r²SCAN+rVV10 gives Ta_6 cluster on graphene (energetically preferred flat adsorption geometry) a shortest Ta-Ta distance within the cluster of 2.50 Å, a shortest distance to a surface C atom of 2.24 Å, a net Bader charge on the cluster of 3.02 e, a net Hirshfeld spin moment on the cluster of 1.8 μB and an adhesion energy against the free cluster frozen in this shape (positive if bound) of 6.33 eV.

r²SCAN+rVV10 predicts that 5-atom Ta cluster supported on α-cristobalite SiO2(101) with a single-silanol density of 4.9 nm⁻² (energetically preferred flat adsorption geometry) (remark: may include a change of the surface itself; the flat form may be barely stable, or a saddle; the flat form isn't level) has a shortest Ta-Ta distance within the cluster of 2.36 Å, a shortest distance to a surface O atom of 2.10 Å, a net Bader charge on the cluster of 1.33 e, a net Hirshfeld spin moment on the cluster of 1.1 μB and an adhesion energy against the free cluster frozen in this shape (positive if bound) of 3.42 eV.

r²SCAN+rVV10 gives a Ta cluster of 2 atoms on the Si(111) surface, each top Si site bearing a single CH3 (energetically preferred flat adsorption geometry) (remark: may include a change of the surface itself; a lower structure may have been missed) a shortest Ta-Ta distance within the cluster of 2.21 Å, a shortest distance to a surface H atom of 2.14 Å, a net Bader charge on the cluster of 0.19 e, a net Hirshfeld spin moment on the cluster of 0.0 μB and an adhesion energy against the free cluster frozen in this shape (positive if bound) of 0.66 eV.

r²SCAN+rVV10 predicts that 5-atom tantalum cluster on an unsupported MoS2 monolayer with one out of 16 upper-layer S atoms missing (most stable structure that is 3D or stands on the surface) has a shortest Ta-Ta distance within the cluster of 2.50 Å, a shortest distance to a surface S atom of 2.44 Å, a net Bader charge on the cluster of 2.05 e, a net Hirshfeld spin moment on the cluster of 0.9 μB and an adhesion energy against the free cluster frozen in this shape (positive if bound) of 8.15 eV.

r²SCAN+rVV10 predicts that a cluster of 2 tantalum atoms on the ruthenium (0001) surface with a quarter monolayer of oxygen ordered (2×2) in hcp hollow sites (lowest-energy configuration found, surface reaction allowed) (remark: it reacts with the surface, and a lower structure may well be missing; the slab's magnetism may be an artefact) has a shortest Ta-Ta distance within the cluster of 3.17 Å, a shortest distance to a surface O atom of 1.83 Å, a net Bader charge on the cluster of 3.85 e, a net Hirshfeld spin moment on the cluster of 0.0 μB and an adhesion energy against the free cluster frozen in this shape (positive if bound) of 18.04 eV.